TiMo2ReTe8 (space group No. 187) by DFT (r2SCAN) (remark: doubtful: it includes the strain energy of another functional's geometry) → formation energy -0.29 eV/atom